Computed values

We ran r²SCAN on r²SCAN+rVV10 geometries on a Cl atom (bonded to Al; accepting an H bond from O) of intact adsorbed AlMe2Cl on α-quartz SiO2(0001) with a geminal silanol surface concentration of 9.7 × 10¹⁴ cm⁻² (surface coverage 0.70 nm⁻²) and found that its Bader charge of Cl (ground state) is -0.81 e, its Bader charge of Cl (with the core hole, counting its charge) is 0.00 e and its adsorbate's gain of Bader electrons with the core hole (which overstates the charge transfer) is 0.10. When a Cl atom (bonded to W, and to Ru of the surface; Cl-W 2.32 Å, Cl-surface Ru 2.41 Å) of intact adsorbed WOCl4 on bare (110) face of RuAl (surface coverage 1.00 nm⁻²) is calculated with r²SCAN on r²SCAN+rVV10 geometries (remark: at best metastable, as a reacted form is lower), the Bader charge of Cl (ground state) is -0.47 e, the Bader charge of Cl (with the core hole, counting its charge) is -0.01 e and the adsorbate's gain of Bader electrons with the core hole (which overstates the charge transfer) is 0.72. When a Cl atom (bonded to Hf; accepting 3 H bonds from O) of intact adsorbed HfCp2Cl2 on amorphous Al2O3 with 7.2 OH groups/nm² (surface coverage 0.90 nm⁻²) is calculated with r²SCAN on r²SCAN+rVV10 geometries (remark: one small patch, and a learned potential made the glass; the surface is metastable, as it has a lower form), the Bader charge of Cl (ground state) is -0.71 e, the Bader charge of Cl (with the core hole, counting its charge) is -0.01 e and the adsorbate's gain of Bader electrons with the core hole (which overstates the charge transfer) is 0.12. When a Cl atom (bonded to Hf) of intact adsorbed HfCl4 on bare, unpassivated amorphous InGaZnO4 (surface coverage 0.86 nm⁻²) is calculated with r²SCAN on r²SCAN+rVV10 geometries (remark: one small patch, and a learned potential made the glass), the Bader charge of Cl (ground state) is -0.59 e, the Bader charge of Cl (with the core hole, counting its charge) is 0.11 e and the adsorbate's gain of Bader electrons with the core hole (which overstates the charge transfer) is 0.24. When a surface Cl atom (bonded to Hf of the adsorbate; 3.2 Å above the adsorbate-free surface's top heavy atom) beside reacted HfI4 (split into ClHfI3 (with Cl from the slab, with no bond to the surface) and I (on Si)) on Si(100)-(2×1):Cl with Cl–Si–Si–Cl dimers (surface coverage 0.85 nm⁻²) is calculated with r²SCAN on r²SCAN+rVV10 geometries (remark: other products may be lower), the Bader charge of Cl (ground state) is -0.58 e and the Bader charge of Cl (with the core hole, counting its charge) is 0.09 e. When a Cl atom (bonded to Mo, and to Al of the surface; one of 2 alike) of intact adsorbed MoO2Cl2 on bare (110) face of NiAl (surface coverage 1.08 nm⁻²) is calculated with r²SCAN on r²SCAN+rVV10 geometries, the Bader charge of Cl (ground state) is -0.73 e, the Bader charge of Cl (with the core hole, counting its charge) is -0.09 e and the adsorbate's gain of Bader electrons with the core hole (which overstates the charge transfer) is 0.56. When a Cl atom (bonded to Si and Co of the surface) of reacted SiHCl3 (split into Cl2Si (on Co and Si), H (on Si) and Cl (on Co and Si)) on adsorbate-free (111) surface of CoSi2 with Si/Co/Si as its top three atomic layers (surface coverage 0.91 nm⁻²) is calculated with r²SCAN on r²SCAN+rVV10 geometries (remark: other products may be lower), the Bader charge of Cl (ground state) is -0.66 e, the Bader charge of Cl (with the core hole, counting its charge) is -0.09 e and the adsorbate's gain of Bader electrons with the core hole (which overstates the charge transfer) is 0.48. When a Cl atom (in CCl2; bonded to C, and to Cu of the surface; one of 2 alike) of reacted CCl4 (split into CCl2 (on Cu) and 2 × Cl (on Cu)) on pristine Cu(111) (surface coverage 1.14 nm⁻²) is calculated with r²SCAN on r²SCAN+rVV10 geometries (remark: other products may be lower), the Bader charge of Cl (ground state) is -0.20 e, the Bader charge of Cl (with the core hole, counting its charge) is 0.11 e and the adsorbate's gain of Bader electrons with the core hole (which overstates the charge transfer) is 0.84. We ran r²SCAN on r²SCAN+rVV10 geometries on a Cl atom (in Cl4Ta; bonded to Ta, and to Mo of the surface) of reacted TaCl5 (split into Cl4Ta (on Mo and O) and Cl (on Mo)) on Mo(110), with half a layer of O in threefold hollows (2×1) (coverage 0.89 per nm²) (remark: other products may be lower) and found that its Bader charge of Cl (ground state) is -0.56 e, its Bader charge of Cl (with the core hole, counting its charge) is -0.01 e and its adsorbate's gain of Bader electrons with the core hole (which overstates the charge transfer) is 0.63.